Computed values

We ran DFT-PBEsol on Zn2PbSeTe2 (P3m1) and found that its atomic volume is 30.4 Å³ per atom.